DFT results

Compound; Space group; Functional; Formation enthalpy [eV per atom]
ordered PbTe₀.₇₅Se₀.₂₅; P2/c; r²SCAN+rVV10; -0.52